reaction Al(EtCp)Cl* → AlCl* + (EtCp)* on Al/Co-terminated CoAl(110) | harmonic transition-state theory on rev-vdW-DF2 (remark: this method missed its lab check on barriers) | decadic logarithm of the forward rate coefficient in s⁻¹ at 200 °C: 7.5 | decadic logarithm of the forward rate coefficient in s⁻¹ at 300 °C: 8.5 | decadic logarithm of the forward rate coefficient in s⁻¹ at 400 °C: 9.2 | log10(k<sub>rev</sub>/s⁻¹) at 300 °C, per site at unit coverages: 8.5
loss of one H atom from adsorbed CH<sub>3</sub>CHCHC to the Al/Sc-terminated Al<sub>3</sub>Sc(111) surface, leaving CH<sub>2</sub>CHCHC* and H* | harmonic transition-state theory on rev-vdW-DF2 (remark: this method missed its lab check on barriers) | decadic logarithm of the forward rate coefficient in s⁻¹ at 200 °C: 5.1 | decadic logarithm of the forward rate coefficient in s⁻¹ at 300 °C: 6.3 | decadic logarithm of the forward rate coefficient in s⁻¹ at 400 °C: 7.2 | log10(k<sub>rev</sub>/s⁻¹) at 300 °C, per site at unit coverages: 5.1